DFT results

Compound, Symmetry, Case, Theory, Remark, Result, experiment
zinc telluride, -, "(110) slab, 12.7 Å thick layer", HSE06@PBE, -, EA 2.96 eV, ZnTe (F-43m): electron affinity 3.5 eV (300 K)
Ga3PAs2, Imm2, "(100) surface, 5.9 Å film", PBE, doubtful: it includes the strain energy of another functional's geometry, surface energy σ 0.68 J/m2, -
Cs3RbO2, R-3m, -, PBEsol, -, directionally averaged hole effective mass (harmonic mean) 2.145 m_0, -
M'-YTaO4, P2/c, "neutral Li interstitial, 24-atom cell", PBEsol, -, greatest distance moved by any host atom 0.196 Å, -
IrRhPd₂, "C2/m, No. 12", "(010) slab, 5.4 Å thick layer", LDA, doubtful: it includes the strain energy of another functional's geometry, surface energy σ 2.93 J/m2, -
CuPt-ordered GaAlAs₂, "R3m, No. 160", "(11-20) slab, 16.1 Å thick layer", HSE06@PBE, -, calculated E_gap 1.54 eV, -
CuSnO₂, "P4/nmm, No. 129", "(100) slab, 3.8 Å thick layer", PBEsol, -, surface energy σ 0.41 J/m2, -
WMoO6, Pm, "sheet, 2 layers", rev-vdW-DF2, -, calculated E_gap 0.66 eV, -
Sr₂HfZrO₆, "I4/m, No. 87", "(100) slab, 8.7 Å thick layer", r²SCAN, -, ionisation energy 6.10 eV, -
Si₂CN₄, "Aea2, No. 41", "neutral Va_Si, periodic cell with 28 atoms", r²SCAN, -, total spin moment ms of the cell 4 μB; largest local magnetic moment (spin contribution) 0.629 μB, -
ZrTiSi₂, "P2₁/m, No. 11", "(010) slab, 3.7 Å thick layer", LDA, -, DOS near EF (about ±0.2 eV) 0.748 states/eV per atom, -
Au2AgSn, P-6m2, -, rev-vdW-DF2, -, DOS near EF (about ±0.2 eV) 0.502 states/eV per atom, -
ZnSiN2, R3m, "Ge substituting for N (next to 1 Si), under -1.2% of biaxial strain in the (0001) plane (on the ordered crystal's own axes), 1 in 14", PBEsol, -, calculated maximum bandgap in the neighbourhood of the Fermi energy 1.108 eV; calculated HOMO-LUMO gap 0.000 eV, -
zirconium oxide, "P4₂/nmc, No. 137", "(100) slab, 8.9 Å thick layer", TPSS, -, EA 1.86 eV, ZrO2 (phase not stated): electron affinity 2.07 eV
In₂GaAs₃, "I-4m2, No. 119", -, PBEsol, -, cell parameter a 4.205 Å; unit-cell edge length c 17.88 Å, -
Nb₂W₂MoS₁₀, "Cm, No. 8", "2D form, 2 monolayers", r2SCAN+D3(BJ)-ATM, -, DOS near EF (about ±0.2 eV) 0.329 states/eV per atom, -
Ru₂Ir, "P-3m1, No. 164", "(0001) slab, 6.6 Å thick layer", optB88-vdW, doubtful: it includes the strain energy of another functional's geometry, surface energy σ 2.87 J/m2, -
GeAsSe, -, 2D form, PBE, -, ionisation energy 5.63 eV, -
Sn₆Ge₃Pb₂Si, "C2, No. 5", -, PBEsol, doubtful: it includes the strain energy of another functional's geometry, formation energy from the elements 0.14 eV per atom, -
RuIr₃O₈, "Cmmm, No. 65", "F_O (site 3 of 3), dopant: F, 12.5%", PBE, -, cell parameter a 6.400 Å; cell length b 6.551 Å; unit-cell edge length c 6.359 Å; mean dopant–neighbour distance over the 3 closest atoms 2.112 Å; relative variation of the volume per atom 2.413 %, -
TlGaAl2, P2/m, -, PBEsol, -, mean atomic volume 20.0 Å³ per atom, -
MgZnO₂, "R-3m, No. 166", "(10-10) slab, 5.3 Å thick layer", HSE06@PBE, -, calculated E_gap 2.84 eV, "Mg0.5Zn0.5O (alloy): band gap 4.5 eV (film, metastable solid solution)"
CuZr2, C2/m, "(110) surface, 9.0 Å film", r2SCAN+D3(BJ)-ATM, -, WF 3.30 eV, -
MoS3, Imma, "neutral Mo-on-S antisite (2-fold site), 32-atom cell, Mo-rich", PBEsol, -, E_form 2.50 eV, -
Hf₂Zr₂Si₄SeS₃, "I4mm, No. 107", -, PBE, -, mean atomic volume 17.4 Å³ per atom, -
B1 hafnium(III) nitride, -, "(001) slab, 6.8 Å thick layer", revPBE, -, WF 1.85 eV, HfN (Fm-3m): work function 3.7 eV
NiAg2Al5, Pmm2, "(110) surface, 7.0 Å film", EAM (force field), -, surface energy σ 1.01 J/m2, -
CdI2-type FeBr2, P-3m1, "sheet, 5 layers", r²SCAN, -, WF 5.22 eV, -
VTaC₂, "P4/mmm, No. 123", "(110) slab, 8.7 Å thick layer", LDA, doubtful: it includes the strain energy of another functional's geometry, surface energy σ 1.81 J/m2, -
pyrite copper disulphide, -, "(001) slab, 11.5 Å thick layer", r2SCAN+D3(BJ), -, WF 5.23 eV, -
Fe₂Co, "Fmmm, No. 69", "(010) slab, 9.9 Å thick layer", r²SCAN, doubtful: it includes the strain energy of another functional's geometry, surface energy σ 2.56 J/m2, -
SnSb, -, "(100) film, about 15 Å thick, with Pb for the outermost Sn", PBE, -, DOS near EF (about ±0.2 eV) 0.447 states/eV per atom, -